{"formula": "F adatom on Au(111)", "xc": "r2SCAN+rVV10", "distance to the closest Au atom at the transition state for the easiest surface hop [angstrom]": 2.28, "height above the topmost atom of the clean surface at the saddle point of the lowest-barrier hop [angstrom]": 1.58, "Bader charge in the transition state (TS) of the easiest hop [e]": -0.66, "abs(μ_spin) on the adatom (Hirshfeld, easiest-hop saddle) [μ_B]": 0.00}